First-principles data

Q: What does r2SCAN+rVV10 give for Li₃As(101̄0) covered by BaAgP(112̄0)?
A: The W_sep is 1.20 J/m², the minimum distance across the interface d_min is 2.44 Å and the interface dipole Δ is 0.358 eV.

Q: What does r2SCAN+rVV10 with HSE06 band edges give for the InP(110)/Si₂CN₄(100) heterojunction?
A: The barrier height for holes going from InP to Si₂CN₄ is 1.12 eV and the barrier height for electrons going from Si₂CN₄ to InP is -3.27 eV.

Task: estimate the HSE06 with spin–orbit coupling result for the GaAs₀.₄₃₇₅P₀.₅₆₂₅/AlP heterojunction, strained to GaP (110).
Answer: barrier height for electrons going from GaAs₀.₄₃₇₅P₀.₅₆₂₅ to AlP -0.509 eV, barrier height for holes going from GaAs₀.₄₃₇₅P₀.₅₆₂₅ to AlP 0.960 eV, calculated bandgap of GaAs₀.₄₃₇₅P₀.₅₆₂₅ 1.74 eV and calculated bandgap of AlP 2.19 eV

Q: What does r2SCAN+rVV10 with HSE06 band edges give for F-43m ZnTe(111)B on P-3m1 CaCd2As2(0001)?
A: The barrier height for holes going from ZnTe to CaCd₂As₂ is -1.03 eV and the barrier height for electrons going from CaCd₂As₂ to ZnTe is 0.103 eV.